Calculated properties

## BPS4 (space group I222, No. 23), Ge_P defect, 25% Ge substitution
PBE+D3(BJ) results
lattice constant a: 5.299 Å
lattice constant b: 5.257 Å
lattice constant c: 9.119 Å
mean distance from the doped site to its 4 nearest neighbours: 2.218 Å
change in volume per atom: 0.581 %

## HfZrTi2Si8 (space group Cm)
PBEsol results
energy of formation: -0.68 eV per atom

## ordered Sc0.5In0.5N (space group R-3m, No. 166), (11-20) facet, 9.9 Å slab
PBE results
calculated smallest direct gap: 0.390 eV

## ordered AlP0.2As0.6Sb0.2 (space group P1, No. 1), Vac_Al[0] defect (next to 1 As, 2 P and 1 Sb), 30-atom supercell, elemental reference states
r2SCAN results
defect formation energy: 4.18 eV

## Li2NaAgS2 (space group P-4m2), Zn substituting for Li (site 2 of 2), 1 in 8
PBE results
remark: doubtful
net spin moment of the cell: 0.074 μB
largest spin moment on one atom: 0.016 μB

## ordered Sn0.5Ge0.5Sb2Te4 (space group P2/m, No. 10), 2D sheet, 1-layer slab
rev-vdW-DF2 results
electron affinity: 4.40 eV

## PtAgCu3 (space group R3m), (11-20) surface, 8.2 Å film
PBE results
calculated band gap: 0.00 eV

## LiC (space group Immm), (100) surface, 10.9 Å film
HSE06@PBE results
ionization potential: 6.91 eV

## tantalum tungsten nitride (TaWN2) (space group P3m1, No. 156), (11-20) facet, 4.5 Å slab
PBEsol results
mean distance to the nearest neighbour: 1.991 Å
distance between the film's outermost nuclei: 3.319 Å
shortest distance between two atoms: 1.931 Å

## MoPt2-type VNi2, neutral vanadium on the Ni site, 27-atom simulation cell, Ni-rich chemical potentials
PET-OMat-S (machine-learned potential) results
defect formation energy: 1.52 eV

## TaNbO5 (space group Cm)
HSE06@PBE results
calculated smallest direct gap: 4.751 eV

## PtS2 (space group P-3m1), sheet, 1 layer
PET-OMat-S+D3(BJ) (machine-learned potential) results
cleavage energy: 0.60 J/m²

## MoSSe (space group P-6m2, No. 187), N_S defect, 12.5% N substitution
GFN1-xTB (tight binding) results
remark: doubtful: it relaxed to a cell whose proportions differ from the given one's by over 8%
calculated gap between filled and empty levels: 0.000 eV

## Na4OBr2 (space group I4/mmm, No. 139), (001) facet, 21.8 Å slab
PET-OMAD-S (machine-learned potential) results
surface energy: 0.17 J/m²

## InAlNSb (space group R3m, No. 160), (11-20) facet, 5.9 Å slab
PBE results
remark: doubtful
density of states within about 0.2 eV of the Fermi level: 0.158 states/eV per atom

## In4TeSeS2 (space group Cm)
SevenNet-l3i5+D3(BJ) (machine-learned potential) results
volume: 29.8 Å³ per atom

## iron aluminum hydride (Fe3AlH) (space group Pm-3m, No. 221), Cd_Al defect, 25% Cd substitution
WC results
density of states within about 0.4 eV of the Fermi level: 0.682 states/eV per atom
spin polarisation near the Fermi level: -63.38 %
net spin moment of the cell: 25.29 μB
largest spin moment on one atom: 2.168 μB

## scandium indium oxide (ScInO3) (space group R3c, No. 161)
PBEsol results
mean electron mass: 0.39 electron masses

## zinc-blende CdS (space group F-43m), (110) surface, 14.4 Å film
PET-MAD-S 1.6 (machine-learned potential) results
surface energy: 0.46 J/m²

## ordered Cd0.5Hg0.5S0.5Te0.5 (space group R3m, No. 160), (11-20) facet, 4.5 Å slab
PBE results
surface energy: 0.09 J/m²

## stannite CuZn2GaS4, Sn_Ga defect, 1 of 4 replaced
PBEsol results
substitution energy: 1.80 eV

## WMoO6 (space group Amm2), V substituting for Mo, 1 in 4
PBE results
substitution energy: 0.94 eV

## vacancy-ordered double perovskite Cs2PbCl6, (110) facet, 11.5 Å slab
HSE06@PBE results
electron affinity: 5.75 eV

## HfZrTi2Ge4Si4 (space group C2)
PBE results
volume: 16.4 Å³ per atom